DFT results

dissociative electron capture by gaseous GaBr<sub>3</sub>(C<sub>2</sub>H<sub>4</sub>) to give GaBr<sub>2</sub>(C<sub>2</sub>H<sub>4</sub>) + Br⁻ was studied in ωB97M-V//ωB97X-D3(BJ) (remark: not checked against measurements), where its thermochemical onset at 0 K equals 0.23 eV.
Within ωB97M-V//ωB97X-D3(BJ), the gas-phase dissociative ionization e⁻ + ZnMe(OSiH3) → Zn(OSiH3)⁺ + CH3 + 2 e⁻ (remark: not checked against measurements) is found to have a thermochemical onset at 0 K of 12.05 eV.
the gas-phase dissociative ionization e⁻ + ZnCl(iPr-amd) → Zn(iPr-amd) + Cl⁺ + 2 e⁻ (iPr-amd: N,N'-diisopropylacetamidinato) was studied in ωB97M-V//ωB97X-D3(BJ) (remark: not checked against measurements), where its thermochemical onset at 0 K equals 17.72 eV.
dissociative ionization of gas-phase RuI(CO)<sub>3</sub> by electron impact to give Ru(CO)<sub>3</sub>⁺ + I + 2e⁻ was studied in CCSD(T)//ωB97X-D3(BJ) (remark: not checked against measurements), where its thermochemical onset at 0 K equals 9.94 eV.
Within CCSD(T)//ωB97X-D3(BJ), dissociative electron attachment to gas-phase SiCl<sub>2</sub>I<sub>2</sub> yielding SiClI<sub>2</sub>⁻ + Cl (remark: not checked against measurements) is found to have a thermochemical onset at 0 K of 1.23 eV.
Within CCSD(T)//ωB97X-D3(BJ), electron ionization of gaseous SiCl<sub>3</sub>(NH<sub>2</sub>) with neutral loss of SiCl<sub>3</sub> to leave NH<sub>2</sub>⁺ and 2 free electrons (remark: not checked against measurements) is found to have a thermochemical onset at 0 K of 15.84 eV.
Within ωB97M-V//ωB97X-D3(BJ), dissociative ionization of gaseous Mo(NH<sub>2</sub>) by electron impact yielding Mo⁺ + NH<sub>2</sub> + 2 e⁻ (remark: not checked against measurements; a structure keeps a stray imaginary mode) is found to have a thermochemical onset at 0 K of 9.67 eV.
H⁺ fragment ion production via e⁻ + GeHCl → GeCl + H⁺ + 2e⁻ in the gas phase was studied in CCSD(T)//ωB97X-D3(BJ) (remark: not checked against measurements), where its thermochemical onset at 0 K equals 16.40 eV.
Within PBE0-D3(BJ)//ωB97X-D3(BJ), dissociative electron attachment to gas-phase Te(NCO)<sub>2</sub> forming NCO⁻ and Te(NCO) (remark: not checked against measurements) is found to have a thermochemical onset at 0 K of -0.92 eV.
Within PBE0-D3(BJ)//ωB97X-D3(BJ), O⁺ fragment ion production via e⁻ + SOF → SF + O⁺ + 2e⁻ in the gas phase (remark: not checked against measurements) is found to have a thermochemical onset at 0 K of 19.22 eV.
Within PBE0-D3(BJ)//ωB97X-D3(BJ), the gas-phase dissociative electron attachment e⁻ + NiCl2(SMe2) → NiCl(SMe2) + Cl⁻ (remark: not checked against measurements) is found to have a thermochemical onset at 0 K of -0.27 eV.
dissociative attachment (e + AgO → Ag + O⁻, gas phase) was studied in r2SCAN-D4//ωB97X-D3(BJ) (remark: not checked against measurements), where its thermochemical onset at 0 K equals 0.70 eV.
Within CCSD(T)//ωB97X-D3(BJ), the gas-phase ion-pair formation e⁻ + AlMe(NEt2) → Al(NEt2)⁺ + CH3⁻ + e⁻ (remark: not checked against measurements) is found to have a thermochemical onset at 0 K of 9.30 eV.
dissociative attachment (e + HfH → Hf + H⁻, gas phase) was studied in CCSD(T)//ωB97X-D3(BJ) (remark: not checked against measurements; an atom's spin-orbit lowering may be too small), where its thermochemical onset at 0 K equals 2.08 eV.
the gas-phase dissociative electron attachment e⁻ + nOctSH → CH3CH2CH2CH2CH2CH2CH2CHSH⁻ + H (parent molecule: 1-octanethiol) was studied in CCSD(T)//ωB97X-D3(BJ) (remark: not checked against measurements), where its thermochemical onset at 0 K equals 3.30 eV.
Within PBE0-D3(BJ)//ωB97X-D3(BJ), H⁺ fragment ion production via e⁻ + HfHF<sub>2</sub> → HfF<sub>2</sub> + H⁺ + 2e⁻ in the gas phase (remark: not checked against measurements; the spin-orbit correction may lower a closed shell slightly too much) is found to have a thermochemical onset at 0 K of 16.68 eV.
Within ωB97M-V//ωB97X-D3(BJ), the gas-phase dissociative ionization e⁻ + SrCp2 → SrCp + Cp⁺ + 2 e⁻ (remark: not checked against measurements) is found to have a thermochemical onset at 0 K of 12.22 eV.
Within r2SCAN-D4//ωB97X-D3(BJ), the gas-phase dissociative ionization e⁻ + SiMe3(SH) → SiMe2(SH)⁺ + CH3 + 2 e⁻ (remark: not checked against measurements) is found to have a thermochemical onset at 0 K of 9.91 eV.
Within B2GP-PLYP-D3(BJ)//ωB97X-D3(BJ), the gas-phase dissociative ionization e⁻ + 4-ClC6H4NH2 → C6H4Cl (SMILES Clc1cc[c]cc1) + NH2⁺ + 2 e⁻ (parent molecule: 4-chloroaniline) (remark: this method's mean absolute error is over its lab check's limit) is found to have a thermochemical onset at 0 K of 15.53 eV.
Within PBE0-D3(BJ)//ωB97X-D3(BJ), the gas-phase dissociative electron attachment e⁻ + MoCpCl2 → MoCl2⁻ + Cp (remark: not checked against measurements) is found to have a thermochemical onset at 0 K of 1.36 eV.
Within r2SCAN-D4//ωB97X-D3(BJ), the gas-phase ion-pair formation e⁻ + Al(SiMe3)Cl → AlCl⁻ + SiMe3⁺ + e⁻ (remark: not checked against measurements) is found to have a thermochemical onset at 0 K of 7.20 eV.
Within CCSD(T)//ωB97X-D3(BJ), the gas-phase dissociative electron attachment e⁻ + GaMe2I → GaMe2 + I⁻ (remark: not checked against measurements) is found to have a thermochemical onset at 0 K of 0.48 eV.
the ion-pair process e⁻ + ScCl<sub>3</sub>(PH<sub>3</sub>) → [ScCl<sub>3</sub>]⁻ + [PH<sub>3</sub>]⁺ + e⁻ (gas phase) was studied in PBE0-D3(BJ)//ωB97X-D3(BJ) (remark: not checked against measurements), where its thermochemical onset at 0 K equals 8.81 eV.
dissociative electron capture by gaseous WClBr to give WBr + Cl⁻ was studied in r2SCAN-D4//ωB97X-D3(BJ) (remark: not checked against measurements; a ground state's spin is unsure), where its thermochemical onset at 0 K equals 0.98 eV.